{"formula": "Ti4BN2", "sg": "Cmcm", "case": "neutral N vacancy, 42-atom cell", "xc": "r2SCAN meta-GGA", "mean outward shift of the defect site's first shell of neighbours [Å]": 0.054, "largest shift of a host atom [Å]": 0.097}
{"formula": "NbSeO5", "sg": "P1", "case": "neutral O vacancy (site 5 of 10), 28-atom cell", "xc": "GGA-PBEsol", "mean outward shift of the defect site's first shell of neighbours [Å]": 0.100, "largest shift of a host atom [Å]": 1.510}
{"formula": "Ta2NbW3", "sg": "Cmmm", "case": "neutral tantalum on the niobium site, calculated in a cell of 36 atoms", "xc": "r2SCAN meta-GGA", "mean outward shift of the defect site's first shell of neighbours [Å]": 0.003, "largest shift of a host atom [Å]": 0.008}
{"formula": "Mg3Pb4S3Se4", "sg": "R3m", "case": "neutral lead on the magnesium site (site 3 of 3), calculated in a cell of 42 atoms", "xc": "r2SCAN meta-GGA", "mean outward shift of the defect site's first shell of neighbours [Å]": 0.208, "largest shift of a host atom [Å]": 0.235}
{"formula": "Ti5TaC5", "sg": "P-1", "case": "neutral titanium vacancy (site 2 of 3), calculated in a cell of 33 atoms", "xc": "r2SCAN meta-GGA", "mean outward shift of the defect site's first shell of neighbours [Å]": 0.069, "largest shift of a host atom [Å]": 0.101}
{"formula": "Ag2SnSe3", "sg": "Fdd2", "case": "neutral Ag vacancy (site 2 of 3), 24-atom cell", "xc": "GGA-PBEsol", "mean outward shift of the defect site's first shell of neighbours [Å]": -0.265, "largest shift of a host atom [Å]": 0.360}
{"formula": "La3Ru2Sn7", "sg": "P2/m", "case": "neutral tin on the ruthenium site, calculated in a cell of 24 atoms", "xc": "GGA-PBEsol", "mean outward shift of the defect site's first shell of neighbours [Å]": 0.175, "largest shift of a host atom [Å]": 0.539}
{"formula": "Co2PtCu12Al", "sg": "C2/m", "case": "neutral aluminum on the cobalt site, calculated in a cell of 32 atoms", "xc": "GGA-PBEsol", "mean outward shift of the defect site's first shell of neighbours [Å]": 0.022, "largest shift of a host atom [Å]": 0.042}
{"formula": "Y6Al2N", "sg": "Fm-3m", "case": "neutral nitrogen vacancy, calculated in a cell of 36 atoms", "xc": "r2SCAN meta-GGA", "mean outward shift of the defect site's first shell of neighbours [Å]": 0.022, "largest shift of a host atom [Å]": 0.022}
{"formula": "TiFe2Co5", "sg": "I4/mmm", "case": "neutral cobalt on the iron site, calculated in a cell of 32 atoms", "xc": "GGA-PBEsol", "mean outward shift of the defect site's first shell of neighbours [Å]": 0.040, "largest shift of a host atom [Å]": 0.220}
{"formula": "Cs2SrMnBr6", "sg": "P-3m1", "case": "neutral bromine vacancy, calculated in a cell of 30 atoms", "xc": "r2SCAN meta-GGA", "remark": "doubtful: the run may have ended in a false, metastable or unconverged electronic or spin state", "mean outward shift of the defect site's first shell of neighbours [Å]": 0.223, "largest shift of a host atom [Å]": 0.361}
{"formula": "Ga4P3As", "sg": "R3m", "case": "neutral P-on-As antisite (site 1 of 2), 48-atom cell", "xc": "r2SCAN meta-GGA", "mean outward shift of the defect site's first shell of neighbours [Å]": -0.062, "largest shift of a host atom [Å]": 0.065}
{"formula": "HfTi4C5", "sg": "I4/m", "case": "neutral titanium vacancy, calculated in a cell of 40 atoms", "xc": "r2SCAN meta-GGA", "mean outward shift of the defect site's first shell of neighbours [Å]": 0.099, "largest shift of a host atom [Å]": 0.141}
{"formula": "SrMgCu10", "sg": "Pmmm", "case": "neutral copper vacancy (site 5 of 5), calculated in a cell of 24 atoms", "xc": "r2SCAN meta-GGA", "mean outward shift of the defect site's first shell of neighbours [Å]": -0.005, "largest shift of a host atom [Å]": 0.160}
{"formula": "SnGe11", "sg": "Pm", "case": "neutral germanium vacancy (site 2 of 11), calculated in a cell of 24 atoms", "xc": "r2SCAN meta-GGA", "remark": "doubtful: a label or description may not fit the structure that was computed", "mean outward shift of the defect site's first shell of neighbours [Å]": -0.603}
{"formula": "ScHfPtPd", "sg": "F-43m", "case": "neutral platinum vacancy, calculated in a cell of 32 atoms", "xc": "r2SCAN meta-GGA", "mean outward shift of the defect site's first shell of neighbours [Å]": -0.043, "largest shift of a host atom [Å]": 0.084}
{"formula": "CaScCuS2Te", "sg": "Cmcm", "case": "neutral copper vacancy, calculated in a cell of 36 atoms", "xc": "r2SCAN meta-GGA", "mean outward shift of the defect site's first shell of neighbours [Å]": -0.035, "largest shift of a host atom [Å]": 0.074}
{"formula": "La6In2Al", "sg": "P31m", "case": "neutral indium vacancy, calculated in a cell of 27 atoms", "xc": "GGA-PBEsol", "mean outward shift of the defect site's first shell of neighbours [Å]": -0.050, "largest shift of a host atom [Å]": 0.627}
{"formula": "rorisite (CaFCl)", "sg": "P4/nmm", "case": "neutral F vacancy, 48-atom cell", "xc": "HSE06 hybrid DFT", "mean outward shift of the defect site's first shell of neighbours [Å]": 0.022, "largest shift of a host atom [Å]": 0.032}
{"formula": "Mg3Ni4P4", "sg": "C2/m", "case": "neutral nickel on the magnesium site (6-fold site), calculated in a cell of 33 atoms", "xc": "r2SCAN meta-GGA", "mean outward shift of the defect site's first shell of neighbours [Å]": -0.047, "largest shift of a host atom [Å]": 0.130}
{"formula": "Y3Rh4In7", "sg": "P-1", "case": "neutral Y-on-Rh antisite (9-fold site), 28-atom cell", "xc": "r2SCAN meta-GGA", "mean outward shift of the defect site's first shell of neighbours [Å]": 0.193, "largest shift of a host atom [Å]": 0.759}
{"formula": "TaSn3Se8", "sg": "P-3m1", "case": "neutral selenium on the tin site (site 2 of 2), calculated in a cell of 36 atoms", "xc": "r²SCAN+D3(BJ)", "mean outward shift of the defect site's first shell of neighbours [Å]": -0.036, "largest shift of a host atom [Å]": 0.039}
{"formula": "Zr2TaC2", "sg": "C2/c", "case": "neutral zirconium vacancy (site 2 of 2), calculated in a cell of 30 atoms", "xc": "r2SCAN meta-GGA", "mean outward shift of the defect site's first shell of neighbours [Å]": 0.098, "largest shift of a host atom [Å]": 0.106}
{"formula": "TiIrO4", "sg": "Pmn2_1", "case": "neutral titanium on the iridium site, calculated in a cell of 48 atoms", "xc": "r2SCAN meta-GGA", "mean outward shift of the defect site's first shell of neighbours [Å]": -0.018, "largest shift of a host atom [Å]": 0.073}